Computed values

## MeOH adsorbed on Si(100)-(2×1), with one H on each dimer atom, molecular adsorption, coverage 0.85 nm⁻²
CCSD(T)-corrected RPA+rSE//r2SCAN+rVV10 results
remark: not checked against measurements
adsorption energy (negative if bound): -0.28 eV

## dehydrated a-SiO2 (strained, exposed Si sites, 1.4 free OH nm⁻²), C atom (bonded to 3 H and S) of intact adsorbed MeSO3H, adsorbed at an areal density of 0.69/nm²
PBEsol ΔSCF on r2SCAN+rVV10 geometries results
remark: its lab check passed, but had no case like this; one small patch, and a learned potential made the glass; the surface is metastable, as it has a lower form; at best metastable, as a reacted form is lower
core-level C 1s binding energy (from the vacuum level of the adsorbate-free surface, calibrated to one measured line): 292.13 eV

## ZrO2:In,Nb (3.12 and 3.12 cat%, respectively) in the monoclinic P21/c phase, zero stress, one Zr30InNbO64 special quasirandom structure (SQS)
r2SCAN+rVV10 results
remark: not checked against measurements
energy relative to the polar Pca21 phase: -31.6 meV per formula unit

## amorphous InGaZnO4 surface at a coverage of 6.9 OH per nm², surface In atom (bonded to 4 O, and to O of the adsorbate; 1.4 Å below the adsorbate-free surface's top heavy atom) beside reacted CO2 (turned into CHO3 (with OH from the slab, on In and Zn)), adsorbed at an areal density of 0.86/nm²
PBEsol ΔSCF on r2SCAN+rVV10 geometries results
remark: its lab check passed, but had no case like this; one small patch, and a learned potential made the glass; the surface is metastable, as it has a lower form; other products may be lower
core-level In 3d5/2 binding-energy shift (relative to the substrate's own line): 0.83 eV

## Al(CH3)2Cl/Mo(111) adsorption system
rev-vdW-DF2 results
remark: this method missed its lab check on binding energies
harmonic free energy of adsorption at 10 Pa (200 °C): -1.86 eV
harmonic free energy of adsorption at 10 Pa (300 °C): -1.57 eV
harmonic free energy of adsorption at 10 Pa (400 °C): -1.28 eV

## the reaction cyclo[CCCH2CCCHCHCH]* → CH2CCCHCHCHCC* on Al/Ir-terminated IrAl(110)
harmonic transition-state theory on optB88-vdW//rev-vdW-DF2 results
remark: the same calculation in rev-vdW-DF2 missed its lab check on barriers; the barrier may be too low, as DFT didn't follow the whole path
log10 of the forward rate constant in s⁻¹ (200 °C): 3.3
log10 of the forward rate constant in s⁻¹ (300 °C): 5.1
log10 of the forward rate constant in s⁻¹ (400 °C): 6.4
log10 of the backward rate constant in s⁻¹ (300 °C): 5.4

## wurtzite ZnO [P6_3mc, no. 186], Ag interstitial
DD-RSH-CAM results
remark: a lower state may be missing; this method missed its lab check
highest stable charge: 2 e
lowest stable charge: 0.00 e

## gaseous bis(acetylacetonato)platinum (Pt(acac)2), Pt atom (bonded to 4 O), isolated molecule
RPBE ΔSCF on r2SCAN+rVV10 geometries results
remark: its lab check passed, but lacked some of these elements; less sure for a transition metal in a compound
core-level Pt 4f7/2 binding-energy shift (relative to Pt bonded to 8 C in gaseous Pt(MeCp)Me3): -0.72 eV

## amorphous oxide with a metal composition of In:Ga:Zn = 2:1:3, O atom (neighbours Zn at 1.90 Å (which has 4 O), Zn at 1.92 Å (5 O), In at 2.17 Å (6 O), Zn at 2.50 Å (5 O)), sample 1, generated by quenching, no defect introduced
r2SCAN ΔSCF results
remark: not checked against measurements; a learned potential made the glass
core-level O 1s binding-energy shift (relative to its element's mean in the defect-free film): -1.12 eV

## a-SiCN:H with 21 at.% H (modeled as Si46N32C26H28), reaction Si-N + NH3 → Si-NH2 + H-N of one molecule with one Si-N bond, one 1.84 Å Si-N bond singled out for a low TS, attacked Si center bearing 1 N and 3 C, outgoing N attached to 3 Si with its other bonds 84° and 132° from the one that breaks
r2SCAN+rVV10 results
remark: this method missed its lab check on reaction energies; the glass is a bond-switching model; this glass's gap and easiest reactions may be those of defects
reaction energy (from the free gas and the empty glass, negative if favourable): -0.97 eV

## gaseous TiH2Cl⁻, triplet, anion of: chlorodihydridotitanium
B2GP-PLYP-D3(BJ)//ωB97X-D3(BJ) results
remark: the singlet is spin-contaminated, so the true gap is probably about twice this
electronic energy of the singlet relative to the triplet: 0.33 eV

## monoclinic HfO2 [P21/c], interstitial H next to interstitial N, charge -1, spin 1/2, about C1 symmetry, nucleus: Hf with 7 O at 2.12 to 2.30 Å, 1 N at 2.21 Å and 1 H at 2.45 Å, 2.21 Å from the atom with the most spin
HSE06 results
remark: this charge is never the stable one
net spin on the atom (in its Voronoi cell): -0.011 electrons
net s spin on the atom (in its PAW sphere): -0.001 electrons
net p spin on the atom (in its PAW sphere): -0.001 electrons
net d spin on the atom (in its PAW sphere): -0.009 electrons

## amorphous gallium zinc oxide with an atomic Ga:Zn ratio of 1:1, Zn atom (neighbours O at 1.94, 1.95 and 1.96 Å; nearest metal Ga at 2.71 Å; 2.39 Å from the defect) at an O vacancy holding two H (charge +1; as H2; the missing O was bonded to 2 Ga and 2 Zn; nearest metals Ga at 1.9 Å, Zn at 2.4 Å, Zn at 3.0 Å, Zn at 3.0 Å and Ga at 3.1 Å)
LAK on r2SCAN geometries results
remark: a learned potential made the glass; this form is never the stable one in HSE06
net s spin on the atom (in its PAW sphere): 0.025 electrons
net p spin on the atom (in its PAW sphere): 0.024 electrons
net d spin on the atom (in its PAW sphere): 0.014 electrons

## amorphous indium gallium oxide with an atomic In:Ga ratio of 3:1, O atom (bonded to 3 In; to 4 In without the defect; 2.69 Å from the defect) at an O vacancy holding one H (charge +1; as H on metal; the missing O was bonded to 3 In and 1 Ga; nearest metals In at 2.1 Å, In at 2.4 Å, In at 2.5 Å, Ga at 3.2 Å and Ga at 3.4 Å)
r2SCAN results
remark: such values missed their lab check; a learned potential made the glass; includes a lasting rearrangement of the glass
quadrupole coupling C_Q of ¹⁷O: 4.93 MHz
field-gradient asymmetry η: 0.75

## gas-phase reaction Hf(iPr)(NMe2)3 → HfH(NMe2)3 + propene
transition-state theory on CCSD(T)//PBE0-D3(BJ) results
remark: not checked against measurements
log10 of the high-pressure rate constant in s⁻¹ (200 °C): -2.9
log10 of the high-pressure rate constant in s⁻¹ (300 °C): -0.2
log10 of the high-pressure rate constant in s⁻¹ (400 °C): 1.8

## 3C-SiC (F-43m) with Al on 3.12% of the Si sites (1.5×10²¹ cm⁻³), periodic array of neutral dopants, at the undoped r2SCAN lattice, no spin-orbit coupling
TASK on r2SCAN geometries results
remark: not checked against measurements
dopant scattering potential for holes (rms matrix element times cell volume, between states 0.72 Å⁻¹ apart and 0.16 eV from the band edge): 30 eV Å³

## three-coordinated Si defect (2 × Si, 1 × O neighbors) near the interface of Si(001) with a SiO2/HfO2 stack, SiO2 next to the Si, 0.5 Å into the Si from interface 4, the lower (001) face of Si against SiO2, total charge 0, reaction: Si• + H2 → Si-H + H
r2SCAN + harmonic transition-state theory results
remark: one path at one site in one model; the released atom ends up bonded, not free; only H's modes are counted; no tunnelling; the same calculation in HSE06 missed its lab check
kinetic isotope effect on the forward rate, hydrogen over deuterium (at 125 °C): 4.8
kinetic isotope effect on the forward rate, hydrogen over deuterium (at 400 °C): 2.8

## aqueous conversion of [Ni(C7H3NO4)(H2O)3] (octahedral, triplet, ligand bound by 2 carboxyl O and 1 ring N) to [Ni(C7H3NO4)(H2O)4] (octahedral, triplet, ligand bound by 1 carboxyl O and 1 ring N), balanced by liquid water; ligand, in any protonation state: dipicolinate
LC-ωPBE-D3(BJ)/SMD//B3LYP-D4 with no outer waters results
remark: not checked against measurements
standard Gibbs energy change at 25 °C: 23.8 kJ/mol

## Li2 Pt1 [P6/mmm, no. 191], structure optimized with r2SCAN
r2SCAN + Boltzmann transport with a constant mean free path results
remark: this method missed its lab check; the lattice has imaginary phonons at 295 K in one or more functionals; a component's sign depends on the scattering that is assumed; so anisotropic that a polycrystal's value can lie far from the mean
ordinary weak-field Hall coefficient at 295 K (negative if electron-like) (field along a): -1.95 ×10⁻¹⁰ m³/C
ordinary weak-field Hall coefficient at 295 K (negative if electron-like) (field along c): -4.49 ×10⁻¹⁰ m³/C
ordinary weak-field Hall coefficient at 295 K (negative if electron-like) (averaged over directions): -2.79 ×10⁻¹⁰ m³/C

## β-Si3N4 [P6_3/m, no. 176], O interstitial next to a Si antisite on the N site, charge state 0, total spin 1/2, N site with CN = 3 (avg. N–Si 1.74 Å), point group ≈ C1
DD-PBE0 on HSE06 geometries results
remark: this charge is never the stable one
net spin on all the N atoms: 0.23 electrons
net spin on all the O atoms: 0.04 electrons
net spin on all the Si atoms: 0.72 electrons

## [In(H2O)6]³⁺ + C6H5O⁻ ⇌ [In(C6H5O)(H2O)5]²⁺ + H2O in water, ligand, in any protonation state: phenolate
r2SCAN-D4/SMD//B3LYP-D4 with no outer waters results
remark: the same calculation in ωB97M-V/SMD missed its lab check; the method's mean absolute error on like measurements is 8.8 log units
log10 of the binding constant at 25 °C: 14.5

## fcc aluminum (111) with a clean, smooth surface, A = 111 Å² per surface cell
PBEsol + Boltzmann transport results
remark: the same calculation in r2SCAN missed its lab check
diffuseness 1 - p of electron scattering (share of drift momentum lost, 0 if specular): 0.490
added resistivity times thickness per surface of a thick film: 4.37 μΩ cm nm
diffuseness 1 - p of electron scattering (share of drift momentum lost, 0 if specular) (before relaxation): 0.487
added resistivity times thickness per surface of a thick film (if it were fully diffuse): 8.93 μΩ cm nm

## the gas-phase dissociative ionization e⁻ + HOI → OH⁺ + I + 2 e⁻
CCSD(T)//ωB97X-D3(BJ) results
remark: not checked against measurements
thermochemical threshold energy at 0 K: 14.93 eV

## Cu substituting for Co at the coincidence interface of Si-terminated CoSi2(111) with Ta-terminated WC-type TaN(0001), one solute atom per 0.86 nm², matched at 7:12 surface cells, rotated by 10.9°, TaN strained by -2.2% and -2.2%
PBEsol results
remark: not checked against measurements; an idealized interface, with no sites tried inside the TaN
segregation energy from a substitutional site in bulk CoSi2 (negative if bound) (most stable site): 0.03 eV

## the gas-phase dissociative electron attachment e⁻ + ReOF → ReO + F⁻
ωB97M-V//ωB97X-D3(BJ) results
remark: not checked against measurements; a ground state's spin is unsure; lacks the spin-orbit correction
thermochemical threshold energy at 0 K: 2.56 eV

## amorphous MoO3 with 4.1 OH per nm² (a model of molybdenum's native oxide), reaction HfCp2Me2 → HfC12H16* (in which its Hf-C bond parts; HfCp2Me2 = bis(cyclopentadienyl)dimethylhafnium), 1.46 nm² cell, gas at 10 Pa
transition-state theory on HSE06-D3(BJ)//r2SCAN+rVV10 results
remark: r2SCAN+rVV10 missed its lab check on sticking probabilities; a spin crossing wasn't calculated; an upper limit; no saddle was found; one patch of a glass that a learned potential made
log10 of the net rate per site in s⁻¹, ignoring competing reactions (150 °C): 4.1
log10 of the net rate per site in s⁻¹, ignoring competing reactions (250 °C): 4.1
log10 of the net rate per site in s⁻¹, ignoring competing reactions (350 °C): 4.1
log10 of the net rate per site in s⁻¹, ignoring competing reactions (450 °C): 4.0

## an isolated pair of neutral O and Ni atoms, lowest electronic state found, head-on collision, by centre-of-mass energy
scalar-relativistic LDA results
remark: not checked against measurements
distance of closest approach (at 1000 eV): 0.3819 Å
distance of closest approach (at 3000 eV): 0.2389 Å

## one Xe atom on free-standing monolayer h-BN with a triangular nine-atom hole (six B and three N) whose 9 rim atoms each carry one H, at the transition state for passing through
HSE06-D3(BJ) on r2SCAN+rVV10 geometries results
computed gap between the filled and empty levels at Γ (in a periodic sheet of 96 atoms): 5.44 eV

## a-Al2O3 with a surface OH coverage of 7.2 per nm², tricarbonyl(cycloheptatriene)molybdenum adsorbed on a full inhibitor layer of aniline (bound by aniline + OH* → C6H6N* + H2O; 4.5 per nm²), 1.11 nm² periodic slab model
optB88-vdW//r2SCAN+rVV10 results
remark: not checked against measurements; one patch of a glass that a learned potential made; the slab has a lower form
molecular adsorption energy (negative if bound): -0.74 eV

## porous carbon-doped oxide (SiCOH) with a methyl-to-silicon ratio of 2:3 (Si27C18O45H54 supercell), reaction Si-CH3 + H2 → Si-H + CH4 of one molecule with one Si-CH3 bond, scissile bond of 1.84 Å chosen to give a low-energy transition structure, attacked Si center bearing 3 O and 1 C, departing C bearing 3 H and 1 Si, angled 110°, 111° and 111° from that bond
r2SCAN on r2SCAN+rVV10 geometries results
remark: not checked against measurements; the glass is a bond-switching model
energy of the molecule beside the bond before it reacts (relative to the free gas and the empty glass): -0.01 eV

## Sc-terminated ScSi(010) with one Si atom 0.4 Å below the surface replaced by B, axes c < a < b
rev-vdW-DF2 results
remark: this method missed its lab check on pure metals; run without spin, though it may be magnetic; reference state: run without spin, though it may be magnetic
segregation energy (from the like site 5.4 Å deep, negative if this site is favored): -0.07 eV

## HfZrO4 [P21], C on Hf's site, an ordered alloy
DD-RSH-CAM results
remark: a charge may not be stable
transition level above valence band (+1/0): 1.70 eV
transition level below conduction band (+1/0): 5.04 eV
transition level above valence band (-2/-3): 5.64 eV
transition level below conduction band (-2/-3): 1.10 eV
transition level above valence band (-3/-4): 5.64 eV
transition level below conduction band (-3/-4): 1.10 eV